Simulation summary

At the PBEsol at r2SCAN's lattice level, the (V_{Be}–B_{Be}) defect complex in wurtzite beryllium oxide (q = -1, point group Cs) shows a shortest B–O bond length at the defect of 1.421 Å.